Computed values

| Compound | Symmetry | System | Theory | Result |
|---|---|---|---|---|
| Zr₂PtNi₃In₂ | P-4m2, No. 115 | - | r²SCAN | B0 158 GPa |
| Al₂PAs | Pmn2₁, No. 31 | uniaxial ε_[010] = +2.4%, ε⊥ = 0 | vdW-DF-cx | directional harmonic mean hole mass ⟨1/mh*⟩⁻¹ 0.378 mₑ |